Calculated properties

the Ba-Pd-Al compound BaPd2Al [Pmmn, #59] was studied in r2SCAN+rVV10 (remark: doubtful), where its electronic density of states near the Fermi level (within about 0.2 eV) equals 0.378 states/eV per atom.
Within mBEEF, GeNi3Si2 [P4mm, #99] is found to have an electronic density of states near the Fermi level (within about 0.2 eV) of 0.532 states/eV per atom.